{"compound": "Cr2MnSe6Si", "space_group": "R3", "system": "-2% biaxial strain parallel to (0001)", "method": "HSE06", "total magnetic moment per atom [Bohr magnetons per atom]": 1.10}
{"compound": "MnO6RaTe", "space_group": "P312", "system": "external pressure of 6 GPa", "method": "AK13", "total magnetic moment per atom [Bohr magnetons per atom]": 0.33}
{"compound": "Pd3Si4", "space_group": "C2/m", "system": "+1% biaxial strain parallel to (001)", "method": "r2SCAN", "cell length a [angstrom]": 12.07, "cell parameter along the b axis [angstrom]": 3.708, "c lattice constant [angstrom]": 4.999, "volumetric mass density [g/cm^3]": 6.437, "mean distance to the closest neighbouring atom [angstrom]": 2.441, "min. Si–1NN distance [angstrom]": 2.340}
{"compound": "cubic perovskite BaO3Ti", "system": "external pressure of 16 GPa", "method": "GW (G0W0@PBEsol)", "computed bandgap [eV]": 3.36, "lab value": "BaO3Ti (Pm-3m) at ambient pressure: band gap 3.41 eV (thermal gap from high-temperature equilibrium conductivity (above 600 C), conductivity minimum vs PO2)"}